Crystal  Symmetry  Functional  Result
orthorhombic Zr<sub>2</sub>RhPt<sub>5</sub>  Pbam, #55  r2SCAN meta-GGA  Bader volume averaged over Zr sites 11.5 Å³; Bader volume averaged over Rh sites 15.8 Å³; Bader volume averaged over Pt sites 17.9 Å³
monoclinic UTeBr<sub>3</sub>  P2/c, #13  r2SCAN+rVV10  Bader volume averaged over U sites 21.0 Å³; Bader volume averaged over Te sites 41.9 Å³; Bader volume averaged over Br sites 37.3 Å³
triclinic CsAg<sub>2</sub>MoBr<sub>8</sub>  P-1, #2  r2SCAN+U+rVV10  Bader volume averaged over Cs sites 40.0 Å³; Bader volume averaged over Ag sites 19.4 Å³; Bader volume averaged over Mo sites 15.0 Å³; Bader volume averaged over Br sites 35.7 Å³
cubic WRu<sub>3</sub>  Pm-3m, #221  r2SCAN meta-GGA  Bader volume averaged over W sites 13.2 Å³; Bader volume averaged over Ru sites 14.4 Å³
hexagonal WMo<sub>3</sub>Se<sub>4</sub>S<sub>4</sub>  P-6m2, #187  r2SCAN+rVV10  Bader volume averaged over W sites 13.9 Å³; Bader volume averaged over Mo sites 13.0 Å³; Bader volume averaged over Se sites 23.2 Å³; Bader volume averaged over S sites 21.6 Å³
monoclinic Sr<sub>6</sub>Bi<sub>2</sub>PI<sub>3</sub>  C2/m, #12  r2SCAN+rVV10  Bader volume averaged over Sr sites 21.8 Å³; Bader volume averaged over Bi sites 58.8 Å³; Bader volume averaged over P sites 45.2 Å³; Bader volume averaged over I sites 55.3 Å³
rhombohedral Cs<sub>4</sub>PtP<sub>2</sub>  R-3m, #166  r2SCAN+rVV10  Bader volume averaged over Cs sites 40.6 Å³; Bader volume averaged over Pt sites 33.1 Å³; Bader volume averaged over P sites 40.9 Å³
tetragonal HfZrPd<sub>2</sub>Au<sub>2</sub>In<sub>2</sub>  P-4m2, #115  r2SCAN meta-GGA  Bader volume averaged over Hf sites 13.6 Å³; Bader volume averaged over Zr sites 14.0 Å³; Bader volume averaged over Pd sites 20.1 Å³; Bader volume averaged over Au sites 22.6 Å³; Bader volume averaged over In sites 17.2 Å³
monoclinic InSnS<sub>2</sub>Br  P2<sub>1</sub>/m, #11  r2SCAN+rVV10  Bader volume averaged over In sites 17.1 Å³; Bader volume averaged over Sn sites 28.1 Å³; Bader volume averaged over S sites 27.7 Å³; Bader volume averaged over Br sites 37.9 Å³
orthorhombic Hf<sub>2</sub>Zn<sub>3</sub>Ga<sub>3</sub>  Pmmm, #47  r2SCAN meta-GGA  Bader volume averaged over Hf sites 14.6 Å³; Bader volume averaged over Zn sites 15.5 Å³; Bader volume averaged over Ga sites 17.6 Å³
orthorhombic CoNi<sub>5</sub>Zn<sub>6</sub>  Cmmm, #65  r2SCAN meta-GGA  Bader volume averaged over Co sites 11.9 Å³; Bader volume averaged over Ni sites 12.1 Å³; Bader volume averaged over Zn sites 11.2 Å³
cubic TaMnRuSi  F-43m, #216  r2SCAN meta-GGA  Bader volume averaged over Ta sites 12.3 Å³; Bader volume averaged over Mn sites 11.4 Å³; Bader volume averaged over Ru sites 16.5 Å³; Bader volume averaged over Si sites 12.8 Å³
orthorhombic MnV<sub>2</sub>O<sub>5</sub>  Cmcm, #63  r2SCAN+U  Bader volume averaged over Mn sites 9.8 Å³; Bader volume averaged over V sites 7.3 Å³; Bader volume averaged over O sites 13.4 Å³
tetragonal Zr<sub>3</sub>VRu<sub>4</sub>  P4/mmm, #123  r2SCAN meta-GGA  Bader volume averaged over Zr sites 12.8 Å³; Bader volume averaged over V sites 10.4 Å³; Bader volume averaged over Ru sites 20.6 Å³
orthorhombic SrLa<sub>4</sub>Al<sub>4</sub>TiO<sub>15</sub>  Cmmm, #65  r2SCAN meta-GGA  Bader volume averaged over Sr sites 15.0 Å³; Bader volume averaged over La sites 16.7 Å³; Bader volume averaged over Al sites 3.1 Å³; Bader volume averaged over Ti sites 6.4 Å³; Bader volume averaged over O sites 11.8 Å³
monoclinic Ca<sub>2</sub>CuRuO<sub>6</sub>  P2<sub>1</sub>/c, #14  r2SCAN+U  Bader volume averaged over Ca sites 11.0 Å³; Bader volume averaged over Cu sites 8.0 Å³; Bader volume averaged over Ru sites 9.5 Å³; Bader volume averaged over O sites 11.9 Å³